Simulation summary

formula; symmetry; case; functional; result
Ni3GeSi2; P21/m, no. 11; point defect Ge_Ni^0 (next to 2 Ge, 4 Ni and 4 Si), supercell size: 24 atoms, reference: pure elements; r2SCAN meta-GGA; ΔE_f 3.68 eV
BaZnO2 (1 0 0) surface; Pnma, no. 62; 11.9 Å thick; DFT (PBEsol); theoretical minimum direct band gap 1.489 eV